Calculated properties

Calculations on an O atom (bonded to 1 In, 1 Ga and 1 Zn; 3.60 Å from the defect) at an O vacancy (charge +2; the missing O was bonded to 1 In, 1 Ga and 1 Zn; nearest metals Ga at 2.1 Å, Zn at 2.1 Å, In at 2.5 Å, Ga at 3.0 Å and Zn at 3.4 Å) in amorphous InGaZnO<sub>4</sub> with HSE06 on r²SCAN geometries (remark: such values missed their lab check; a learned potential made the glass) yield a ¹⁷O C_Q of 5.75 MHz.